HfS2Cl2 in C2/m / r²SCAN+D3(BJ) / lattice constant a 6.314 Å / length of lattice vector b 11.76 Å / unit-cell edge length c 6.585 Å / density 4.575 g/cc / mean NN distance 2.335 Å / angle β between the conventional lattice vectors a and c 111.4 °
hafnium zirconium sulfide (HfZr2S6), Bi_Hf in a sheet, 1 in 4 / r2SCAN meta-GGA / lattice constant a 6.404 Å / vertical distance between the top and bottom atoms 2.975 Å / average nearest-neighbor distance at the 6-coordinate dopant site 2.758 Å / relative variation of the area per atom 1.299 %